A neutral iridium vacancy defect (site 2 of 2) in Al2 Ir2 Mn1 Ni1 Zr2 (space group P-4m2) (calculated in a cell of 32 atoms) was studied in PBEsol, where its electronic density of states near the Fermi level (within about 0.4 eV) equals 0.601 states/eV per atom, its degree of spin polarisation around EF equals -12.84 %, its total spin magnetic moment of the cell equals 2.404 Bohr magnetons and its largest on-site spin moment equals 2.779 Bohr magnetons.

An yttrium-for-scandium substitution (next to 2 Hf and 10 Sc) in Sc-Hf compound Sc7Hf2 (space group P-31m) (doped with 14.3% yttrium) was studied in LDA, where its electronic density of states near the Fermi level (within about 0.4 eV) equals 1.621 states/eV per atom.

Within LDA, the Mg-Au-Cu compound MgAuCu2 (space group P4/mmm) is found to have an electronic density of states near the Fermi level (within about 0.4 eV) of 0.305 states/eV per atom.

Within PBEsol, Au substituting for Cu in Pd3CuGa2 (space group P4/mmm) (1 in 4) is found to have an electronic density of states near the Fermi level (within about 0.4 eV) of 0.362 states/eV per atom.